Computed values

DFT (PBEsol) gives Sr5CaSeTe5 (Cm) a directional harmonic mean hole mass ⟨1/m_h*⟩⁻¹ of 0.334 m_0 and an energy relative to the composition-weighted average of Sr₆SeTe₅ and Ca₆SeTe₅ in their C2/m forms of 6.477 meV per atom.
DFT (PBEsol) gives Sc₂AlIn₃N₆ (No. 157) (remark: doubtful) a directional harmonic mean hole mass ⟨1/m_h*⟩⁻¹ of 0.610 m_0.